- HfO2 in Pca21, C on O's site next to Sr on Hf's site, in its lowest form at each charge: r²SCAN (remark: not checked against measurements) relaxation volume in charge state 0 14.5 Å^3, dE_f/dε for biaxial strain in the (001) plane, tension positive, q = 0 -169 meV/%, strain derivative of the defect formation energy under uniaxial tension along [100], charge state 0 -35 meV/%
- HfSiO4 in I41/amd, vanadium (V, which isn't a vacancy) on Hf's site, in its lowest form at each charge: r²SCAN (remark: not checked against measurements) charge-state -2 relaxation volume, Fermi level pinned to the valence band edge 5.2 Å^3, charge-state -2 relaxation volume, Fermi level pinned to the conduction band edge -2.7 Å^3
- diamond-cubic germanium in No. 227, Vac_Ge-Al_Ge, lowest-energy configuration for each charge state: DD-r2SCAN charge-state -2 relaxation volume, Fermi level pinned to the valence band edge -26.5 Å^3, charge-state -2 relaxation volume, Fermi level pinned to the conduction band edge -41.9 Å^3, min. slope of formation energy vs. (001) biaxial tensile strain across orientational variants of the defect, q = -2, E_F = VBM 134 meV/%, largest (most positive) strain derivative of the formation energy among defect orientations, (001) biaxial tension, charge state -2, Fermi level at the valence band maximum 171 meV/%, lowest slope of formation energy vs. tensile strain among defect orientations, uniaxial stress along [110], charge -2, Fermi level at the valence band maximum -19 meV/%, max. dE_f/dε over orientations (uniaxial stress ∥ [110], tensile ε > 0, q = -2, E_F = E_VBM) 151 meV/%
- monoclinic ZrO2 in P21/c, Ti on Zr's site next to interstitial F, in its lowest form at each charge: HSE06 (remark: not checked against measurements) charge-state -1 relaxation volume, Fermi level pinned to the valence band edge -3.4 Å^3, charge-state -1 relaxation volume, Fermi level pinned to the conduction band edge -2.9 Å^3, ∂E^f/∂ε_biax, (001) plane, tensile ε > 0, q = -1, E_F = VBM 66 meV/%, strain coefficient of the formation energy for uniaxial stress along [100], tension positive, charge state q = -1, E_F = VBM 45 meV/%
- beta-silicon carbide, Vac_Si-Te_Si, in the lowest-energy configuration along its migration path: PBEsol (remark: a rival form or path lies close; not checked against measurements) charge-state +1 relaxation volume, Fermi level pinned to the valence band edge -2.0 Å^3, charge-state +1 relaxation volume, Fermi level pinned to the conduction band edge -2.6 Å^3
- rhombohedral lanthanum aluminate, N_O-Mg_Al, lowest-energy configuration for each charge state: r²SCAN (remark: rough, as the host's stress is far from linear; not checked against measurements) charge-state +3 relaxation volume, Fermi level pinned to the valence band edge 18.2 Å^3, charge-state +3 relaxation volume, Fermi level pinned to the conduction band edge 15.4 Å^3
- bixbyite In2O3 in Ia-3, Ga on In's site, in its lowest form at each charge: HSEsol (remark: not checked against measurements) relaxation volume in charge state 0 -8.1 Å^3, dE_f/dε for biaxial strain in the (001) plane, tension positive, q = 0 92 meV/%, strain derivative of the defect formation energy for uniaxial stress along [110] (tensile strain positive), charge state 0, minimum over defect orientations 23 meV/%, strain derivative of the defect formation energy for uniaxial stress along [110] (tensile strain positive), charge state 0, maximum over defect orientations 40 meV/%
- zincblende aluminum arsenide, Vac_Al-Zn_Al, in the lowest-energy configuration along its migration path: HSE06 (remark: the pair may not be bound; a rival form or path lies close; not checked against measurements) charge-state -4 relaxation volume, Fermi level pinned to the valence band edge -6.2 Å^3, charge-state -4 relaxation volume, Fermi level pinned to the conduction band edge 7.5 Å^3
- β-Ga2O3 in C2/m, Be on Ga's site next to a vacancy of O, in its lowest form at each charge: HSE06 (remark: not checked against measurements) charge-state -1 relaxation volume, Fermi level pinned to the valence band edge -2.4 Å^3, charge-state -1 relaxation volume, Fermi level pinned to the conduction band edge -9.8 Å^3, ∂E^f/∂ε_biax, (001) plane, tensile ε > 0, q = -1, E_F = VBM 84 meV/%, strain coefficient of the formation energy for uniaxial stress along [100], tension positive, charge state q = -1, E_F = VBM -71 meV/%
- B1 tantalum carbide, Ir_Ta: RPBE (remark: not checked against measurements) defect relaxation volume -0.6 Å^3, dE_f/dε for biaxial strain in the (001) plane, tension positive 21 meV/%, ∂E_form/∂ε for [100] uniaxial loading with free lateral relaxation, tensile strain positive 9 meV/%
- beta-silicon nitride, Si_N-Hf_Si, lowest-energy configuration for each charge state: r²SCAN (remark: not checked against measurements) charge-state -2 relaxation volume, Fermi level pinned to the valence band edge 14.8 Å^3, charge-state -2 relaxation volume, Fermi level pinned to the conduction band edge 10.2 Å^3
- sapphire (alumina), Y_Al-F_O, lowest-energy configuration for each charge state: HSE06 (remark: not checked against measurements) charge-state +1 relaxation volume, Fermi level pinned to the valence band edge 14.2 Å^3, charge-state +1 relaxation volume, Fermi level pinned to the conduction band edge 22.4 Å^3, ∂E^f/∂ε_biax, (001) plane, tensile ε > 0, q = +1, E_F = VBM -374 meV/%, lowest slope of formation energy vs. tensile strain among defect orientations, uniaxial stress along [100], charge +1, Fermi level at the valence band maximum -147 meV/%, max. dE_f/dε over orientations (uniaxial stress ∥ [100], tensile ε > 0, q = +1, E_F = E_VBM) -114 meV/%
- zinc-blende InP in F-43m, C on P's site next to a vacancy of P, in its lowest form at each charge: r²SCAN relaxation volume in charge state 0 -30.9 Å^3, (dE_f/dε_∥)_min over orientations, (001) biaxial strain, tension positive, q = 0 85 meV/%, max. slope of formation energy vs. (001) biaxial tensile strain across orientational variants of the defect, charge 0 161 meV/%, strain derivative of the defect formation energy for uniaxial stress along [110] (tensile strain positive), charge state 0, minimum over defect orientations 26 meV/%, strain derivative of the defect formation energy for uniaxial stress along [110] (tensile strain positive), charge state 0, maximum over defect orientations 120 meV/%
- rock-salt TiN in Fm-3m, Be on Ti's site: RPBE (remark: not checked against measurements) defect relaxation volume -2.7 Å^3, dE_f/dε for biaxial strain in the (001) plane, tension positive 68 meV/%, ∂E_form/∂ε for [100] uniaxial loading with free lateral relaxation, tensile strain positive 28 meV/%
- Si2N2O in Cmc21, Al on Si's site next to P on Si's site, in its lowest form at each charge: DD-r2SCAN (remark: not checked against measurements) charge-state +1 relaxation volume, Fermi level pinned to the valence band edge -0.7 Å^3, charge-state +1 relaxation volume, Fermi level pinned to the conduction band edge 9.4 Å^3
- hexagonal gallium nitride, Nᵢ-Mn_Ga, lowest-energy configuration for each charge state: HSE06 (remark: not checked against measurements) relaxation volume in charge state 0 12.0 Å^3, dE_f/dε for biaxial strain in the (001) plane, tension positive, q = 0 -275 meV/%, strain derivative of the defect formation energy for uniaxial stress along [100] (tensile strain positive), charge state 0, minimum over defect orientations -130 meV/%, strain derivative of the defect formation energy for uniaxial stress along [100] (tensile strain positive), charge state 0, maximum over defect orientations -21 meV/%